Computed values

DFT (r2SCAN) predicts that Ti2Cu5In (space group P4/mmm) has a bulk elastic modulus of 127 GPa.
DFT (PBE) predicts that Na2MgSn (space group P63/mmc) has a bulk elastic modulus of 23 GPa.
DFT (r2SCAN) predicts that TlF3 (space group Fd-3m) has a bulk elastic modulus of 33 GPa.
DFT (PBE) predicts that NaHF2 (space group I4/m) (no spin) has a bulk elastic modulus of 21 GPa.